According to DFT-HSE06, a near-interface V_Si in the Si(001)/SiO2 system, interface model 3 (7.6 Å on the Si side of interface 1, site bonded to 4 Si atoms) (remark: one site in one model; this method missed its lab check) has an unrelaxed charge transition level (0 → -1, initial-state geometry) with respect to the valence band top of Si of 1.02 eV, a structural relaxation energy after vertical charging, q = 0 to q = -1 of 0.35 eV, an unrelaxed charge transition level (-1 → 0, initial-state geometry) with respect to the valence band top of Si of 0.35 eV, a structural relaxation energy after vertical charging, q = -1 to q = 0 of 0.31 eV and a 1D configuration coordinate offset ΔQ, charge states 0/-1 of 7.1 amu^½ Å.